When In2Ga3P4Sb in R3m is calculated with HSE06 hybrid DFT, the effective mass of electrons is 0.09 mₑ.
We ran PBEsol+D3(BJ) on Mg4SnSiO8 in I-4 and found that its effective mass of electrons is 0.38 mₑ.
We ran MS0 on BaZnOTe in P6_3mc and found that its effective mass of electrons is 0.19 mₑ.
We ran optB86b-vdW on MgAgInSe3 in Cm (remark: doubtful: the gap is so narrow that the bands may be inverted) and found that its effective mass of electrons is 0.08 mₑ.
We ran r2SCAN meta-GGA on GaBNAs in P-6m2 and found that its effective mass of electrons is 0.13 mₑ.
We ran GGA-PBEsol on RbBiSeTe in R3m and found that its effective mass of electrons is 0.14 mₑ.
We ran GGA-PBEsol on BeMg4S5 in I-4m2 and found that its effective mass of electrons is 0.47 mₑ.
We ran r²SCAN+D3(BJ) on Au2Bi2O2SSe in P4mm and found that its effective mass of electrons is 0.26 mₑ.
We ran GGA-PBEsol on CsKLiSb in R3m (remark: doubtful: the gap is so narrow that the bands may be inverted) and found that its effective mass of electrons is 0.12 mₑ.
When GaAl2BAs4 in R3m is calculated with HSE06 hybrid DFT, the effective mass of electrons is 0.13 mₑ.
We ran GGA-PBEsol on SnPbSi2O8 in Cmm2 and found that its effective mass of electrons is 0.22 mₑ.
When Mg3NBi in Pm-3m is calculated with GGA-PBEsol, the effective mass of electrons is 0.20 mₑ.
When antimony telluride in Fdd2 is calculated with TASK, the effective mass of electrons is 0.18 mₑ.
We ran GGA-PBEsol on InAl5P6 in C222 (remark: doubtful) and found that its effective mass of electrons is 0.33 mₑ.
When MgBe3O4 in Cm is calculated with DFT-LDA, the effective mass of electrons is 0.51 mₑ.
We ran GGA-PBEsol on MgZnTh2N4 in Pmm2 and found that its effective mass of electrons is 0.27 mₑ.